First-principles data

Sr3Pt4Ga7 (P-1) by hybrid DFT (HSE06) -> near-Fermi-level density of states (DOS, window half-width ≈ 0.4 eV) 0.343 states/eV per atom
hexagonal MnZr3Sc3Sb2 (P-62m, #189) by TM -> near-Fermi-level density of states (DOS, window half-width ≈ 0.4 eV) 0.983 states/eV per atom, electron spin polarization in an energy window around EF 21.48 %, largest local spin magnetic moment μ_spin 2.136 Bohr magnetons
orthorhombic Ga3Co4Mn (Pmmm, #47) by DFT (PBEsol) -> near-Fermi-level density of states (DOS, window half-width ≈ 0.4 eV) 0.621 states/eV per atom, electron spin polarization in an energy window around EF 31.23 %, largest local spin magnetic moment μ_spin 2.923 Bohr magnetons
trigonal ordered Hf0.25Ti0.75As0.5P0.5 (P3m1, #156), substitutional Se impurity at the P site (next to 6 Ti), 1/8 substitution by HSE12 -> near-Fermi-level density of states (DOS, window half-width ≈ 0.4 eV) 0.241 states/eV per atom
cubic Au2YMg (Fm-3m, #225) by rVV10 -> near-Fermi-level density of states (DOS, window half-width ≈ 0.4 eV) 0.544 states/eV per atom
rhombohedral Zn3AuMg2 (R-3m, #166), substitutional Pb impurity at the Mg site, with 25% lead by hybrid DFT (HSE06) -> near-Fermi-level density of states (DOS, window half-width ≈ 0.4 eV) 0.265 states/eV per atom
rhombohedral Sn5Si2Ge7 (R3m, #160) by r²SCAN+D3(BJ)-ATM -> near-Fermi-level density of states (DOS, window half-width ≈ 0.4 eV) 0.070 states/eV per atom
orthorhombic Sn5Nb (Pmma, #51), neutral O interstitial defect, periodic cell with 24 atoms by hybrid DFT (HSE06) -> near-Fermi-level density of states (DOS, window half-width ≈ 0.4 eV) 0.359 states/eV per atom